First-principles data

compound; symmetry; case; method; remark; result
TiAl; P4/mmm; randomly placed Al vacancies, 5.9 per 100 lattice sites, or 12% of the Al sites; DFT-PBEsol; -; "density 3.84 g/cm^3; volume change relative to the perfect crystal with the same number of lattice sites (uncertainty at least 0.5 percentage points) -1.9 %"
wurtzite AlN containing 16.7 at.% indium relative to total cations; -; zero external stress, random alloy modelled by one Al40In8N48 SQS; DFT-PBEsol; -; longitudinal acoustic velocity along c (open circuit) 9.32 km/s
α-AlF3(01-12) at its sixfold-coordinated site; -; ligand transfer F* + AlCl(CH3)2 → CH3* + AlFCl(CH3), which hands CH3 to a top Al atom (originally bonded to 6 F), surface area of 1.92 nm² per cell; RPBE//r2SCAN+rVV10; not checked against measurements; "energy of adsorption before the reaction step (negative if bound) -1.01 eV; ΔE (separated reactants → separated products) 0.16 eV; reaction energy from the separated reactants to the adsorbed products, before desorption -1.36 eV; product desorption energy 1.53 eV"
Cl/Si(111); -; "reaction AsH3(g) + Cl* → AsH2* + HCl(g) (exchange with a surface group; the two bonds swap partners) at a surface Si atom, in-plane supercell area of 1.15 nm²"; rev-vdW-DF2//r2SCAN+rVV10; not checked against measurements; "energy change on reactant adsorption (adsorbed minus separated) -0.15 eV; reaction energy with reactants and products at infinite separation 0.33 eV; reaction energy from isolated reactants to adsorbed products (before desorption) 0.16 eV; desorption energy of the gas-phase product 0.17 eV"